{"compound": "NiCrB3 (110) surface", "space_group": "Cmcm", "system": "terminated by Cr over Ni", "method": "r2SCAN", "m_loc of the uppermost Cr sites [Bohr magnetons]": 2.75}
{"compound": "AgRbSe4", "space_group": "P2_12_12_1", "system": "vacancy on the Se sublattice (VSe), on the 4a site, fractional coordinates 0.13, 0.68, 0.62", "method": "DD-RSH-CAM", "remark": "further charges may be stable", "(+/0) charge transition level above the VBM [eV]": 0.06, "(+/0) charge transition level below the CBM [eV]": 2.23, "(0/2-) charge transition level above the VBM [eV]": 2.07, "(0/2-) charge transition level below the CBM [eV]": 0.23}